First-principles data

Within DD-r²SCAN, interstitial Mo in monoclinic HfO2 (P21/c) (net spin 1 μB at charge +5 and 2 μB at charge +4) (remark: the spin is unsure; an unsure charge correction; the host also self-traps holes; such values missed their lab check) is found to have a vertical emission energy for radiative capture of a hole by the defect in charge state +4 of 0.62 eV and a vertical optical ionization energy, hole to the valence band, initial charge state +5 of 2.60 eV.